Calculated properties

CaN2Sn (R-3m) by r2SCAN → atomic volume 13 Å³/atom
CsIn2Sb2 (I4/mmm) by r²SCAN+rVV10 → calculated VBM–CBM gap 0.0 eV
Cu2HgSiTe4 (Pmm2) by r²SCAN+rVV10 → formation energy per atom -0.1 eV/atom
AcCs2LaO4 (P-3m1) by HSE06, of the electrons alone, at long wavelengths → birefringence magnitude 0.069, refr. index 1.893
tellurium diiodide (TeI2) (C2/m) by an independent-particle absorption spectrum (r²SCAN+rVV10, shifted to HSE06's gap) → Δn at 589 nm 2.485, RI at 589 nm 3.66, calculated blueshift of the optical absorption onset from the electronic band gap 0.38 eV
In2Li (F-43m) by r2SCAN → D_calc 5.23 g cm⁻³, energy relative to the most stable decomposition products 52 meV/atom, cohesive energy per atom 2.34 eV/atom, electronic density of states at the Fermi level N(E_F) 0.39 per eV per atom
rock-salt scandium bismuthide by phonons alone in r²SCAN, at 300 K → electronic mean free path ℓ at T = 300 K calculated with r²SCAN 28.9 nm
TlCrGeS4 (P2/m) by r2SCAN → electron density-of-states effective mass 1.96 mₑ, m*_e along the lightest axis 0.72 mₑ, m*_e along the heaviest axis 27.08 mₑ, splitting between the lowest and next conduction bands at the conduction band minimum 0.53 eV, m*_DOS,h 1.51 mₑ, lowest hole effective mass in any crystal direction 0.29 mₑ
V2O5 (Pmc21) by r2SCAN → ε_∞ 5.08, lowest optical phonon frequency at Γ 61 cm-1, frequency of the highest optical mode at the Γ point (LO–TO splitting included) 1083 cm-1, mean wavenumber of the polar vibrational modes 244 cm-1; vs measured: V2O5 (Pmmn): electronic permittivity 4
Al2MnRh (P4/mmm) by r2SCAN → calculated VBM–CBM gap 0.0 eV
INO6Rb2 (Pmn2_1) by r²SCAN+rVV10 → net magnetization 0.0 μB/atom
Ba5Nb2Pd4 (P4/mmm) by PBEsol → D_calc 5.93 g cm⁻³, electronic density of states at the Fermi level N(E_F) 1.22 per eV per atom
cesium silver bismuth chloride (Cs2AgBiCl6) (P-3m1) by r²SCAN+rVV10 → static dielectric constant ε_0 9
Ga2GeW (P4_2/mnm) by PBE → D_calc 8.30 g cm⁻³, energy relative to the most stable decomposition products 101 meV/atom, cohesive energy per atom 4.29 eV/atom, electronic density of states at the Fermi level N(E_F) 0.32 per eV per atom
Co2NiO6Sr (C2/m) by r²SCAN+U → energy relative to the most stable decomposition products -27 meV/atom
AlPb3Zr5 (P6_3/mcm) by r2SCAN → net magnetization 0.0 μB/atom